Calculated properties

[PBE0-D3(BJ)//ωB97X-D3(BJ)] gas-phase dissociative ionization e⁻ + TiCl3(hmds) → TiCl2(hmds)⁺ (rearranged) + Cl + 2 e⁻, hmds: bis(trimethylsilyl)amido (remark: not checked against measurements): thermochemical reaction threshold ΔE(0 K) = 10.40 eV
[PBE0-D3(BJ)//ωB97X-D3(BJ)] the gas-phase ion-pair formation e⁻ + Mn(CF3)(CO)4 → Mn(CO)4⁺ + CF3⁻ + e⁻ (remark: not checked against measurements; a ground state's spin is unsure): thermochemical reaction threshold ΔE(0 K) = 8.02 eV
[r²SCAN-D4//ωB97X-D3(BJ)] gas-phase dissociative electron attachment e⁻ + Te(NEt2)(OH) → Te(NEt2)⁻ + OH (remark: not checked against measurements): thermochemical reaction threshold ΔE(0 K) = 1.02 eV
[r²SCAN-D4//ωB97X-D3(BJ)] gas-phase dissociative electron attachment e⁻ + Co(CO)2(NO)(NCMe) → Co(CO)(NO)(NCMe)⁻ (rearranged) + CO, NCMe: acetonitrile (remark: not checked against measurements; the double hybrid and the other functionals disagree): thermochemical reaction threshold ΔE(0 K) = 0.42 eV
[CCSD(T)//ωB97X-D3(BJ)] the gas-phase dissociative electron attachment e⁻ + Mo(C2H4)(CO)3 → Mo(C2H4)(CO)2⁻ + CO (remark: not checked against measurements): thermochemical reaction threshold ΔE(0 K) = 0.73 eV
[B2GP-PLYP-D3(BJ)//ωB97X-D3(BJ)] gas-phase dissociative electron attachment e⁻ + Y(OEt)3 → Y(OEt)2⁻ + OEt (remark: not checked against measurements; a structure keeps a stray imaginary mode): thermochemical reaction threshold ΔE(0 K) = 3.96 eV
[r²SCAN-D4//ωB97X-D3(BJ)] gas-phase dissociative ionization e⁻ + SbMe2(OSiMe3) → SbMe2⁺ + OSiMe3 + 2 e⁻ (remark: not checked against measurements): thermochemical reaction threshold ΔE(0 K) = 11.13 eV
[CCSD(T)//ωB97X-D3(BJ)] gas-phase dissociative ionization e⁻ + GaBr3(NHMe2) → GaBr2(NHMe2)⁺ + Br + 2 e⁻ (remark: not checked against measurements): thermochemical reaction threshold ΔE(0 K) = 10.15 eV
[B2GP-PLYP-D3(BJ)//ωB97X-D3(BJ)] the gas-phase dissociative ionization e⁻ + MgCl(NEtMe) → Mg(NEtMe) + Cl⁺ + 2 e⁻ (remark: not checked against measurements): thermochemical reaction threshold ΔE(0 K) = 17.70 eV
[CCSD(T)//ωB97X-D3(BJ)] gas-phase ion-pair formation e⁻ + SnMe3(OMe) → SnMe3⁺ + OCH3⁻ + e⁻ (remark: not checked against measurements): thermochemical reaction threshold ΔE(0 K) = 8.45 eV
[CCSD(T)//ωB97X-D3(BJ)] gas-phase dissociative electron attachment e⁻ + CrCpF → CrCp + F⁻ (remark: not checked against measurements): thermochemical reaction threshold ΔE(0 K) = 2.49 eV
[B2GP-PLYP-D3(BJ)//ωB97X-D3(BJ)] gas-phase dissociative electron attachment e⁻ + Co(MeCp)(C4H6) → Co(C4H6)⁻ + MeCp, ligand: butadiene (remark: not checked against measurements; the double hybrid and the other functionals disagree; a ground state's spin is unsure): thermochemical reaction threshold ΔE(0 K) = 5.02 eV
[CCSD(T)//ωB97X-D3(BJ)] gas-phase dissociative ionization e⁻ + Mo(allyl)2 → Mo(allyl)⁺ + allyl + 2 e⁻ (remark: not checked against measurements; a large triples correction; a ground state's spin is unsure): thermochemical reaction threshold ΔE(0 K) = 9.35 eV
[B2GP-PLYP-D3(BJ)//ωB97X-D3(BJ)] gas-phase ion-pair formation e⁻ + Zr(SiH3)(NMe2)3 → Zr(NMe2)3⁺ + SiH3⁻ + e⁻ (remark: not checked against measurements): thermochemical reaction threshold ΔE(0 K) = 6.77 eV
[ωB97M-V//ωB97X-D3(BJ)] gas-phase dissociative ionization e⁻ + Si(OMe)3(acac) → Si(OMe)2(acac)⁺ + OCH3 + 2 e⁻, acac: acetylacetonato (remark: not checked against measurements): thermochemical reaction threshold ΔE(0 K) = 8.51 eV
[B2GP-PLYP-D3(BJ)//ωB97X-D3(BJ)] the gas-phase dissociative ionization e⁻ + MnCp(C2Me2)(CO) → MnCp(C2Me2) + CO⁺ + 2 e⁻, C2Me2: 2-butyne (remark: not checked against measurements; a ground state's spin is unsure; spin-contaminated): thermochemical reaction threshold ΔE(0 K) = 14.59 eV
[ωB97M-V//ωB97X-D3(BJ)] gas-phase ion-pair formation e⁻ + PMe2(NiPr2) → PMe(NiPr2)⁺ + CH3⁻ + e⁻ (remark: not checked against measurements): thermochemical reaction threshold ΔE(0 K) = 8.83 eV
[ωB97M-V//ωB97X-D3(BJ)] gas-phase dissociative ionization e⁻ + ReO(NMe2) → ReO + NMe2⁺ (rearranged) + 2 e⁻ (remark: not checked against measurements; a ground state's spin is unsure; lacks the spin-orbit correction): thermochemical reaction threshold ΔE(0 K) = 9.63 eV
[B2GP-PLYP-D3(BJ)//ωB97X-D3(BJ)] the gas-phase dissociative electron attachment e⁻ + Y(NH2)(OiPr)2 → Y(NH2)(OiPr)⁻ + OiPr (remark: not checked against measurements): thermochemical reaction threshold ΔE(0 K) = 4.18 eV
[r²SCAN-D4//ωB97X-D3(BJ)] gas-phase dissociative ionization e⁻ + AlCl2(SMe) → AlCl2 + SMe⁺ (rearranged) + 2 e⁻ (remark: not checked against measurements): thermochemical reaction threshold ΔE(0 K) = 11.60 eV
[r²SCAN-D4//ωB97X-D3(BJ)] gas-phase dissociative electron attachment e⁻ + BMe2(NC4H8) → BMe(NC4H8) + CH3⁻, ligand: pyrrolidino (remark: not checked against measurements): thermochemical reaction threshold ΔE(0 K) = 4.17 eV
[r²SCAN-D4//ωB97X-D3(BJ)] gas-phase ion-pair formation e⁻ + SiCl(NMe2) → SiCl⁻ + NMe2⁺ (rearranged) + e⁻ (remark: not checked against measurements): thermochemical reaction threshold ΔE(0 K) = 8.43 eV
[r²SCAN-D4//ωB97X-D3(BJ)] the gas-phase dissociative ionization e⁻ + W(CO)5(py) → W(CO)5⁺ + pyridine + 2 e⁻, py: pyridine (remark: not checked against measurements): thermochemical reaction threshold ΔE(0 K) = 10.22 eV
[r²SCAN-D4//ωB97X-D3(BJ)] the gas-phase ion-pair formation e⁻ + Nb(iPr)F4 → Nb(iPr)F3⁺ + F⁻ + e⁻ (remark: not checked against measurements): thermochemical reaction threshold ΔE(0 K) = 9.22 eV